[DFT-PBE] Co4Pt2TiNiAl8 (Imm2): average bond length from Ti to its 14 closest atoms = 2.788 angstrom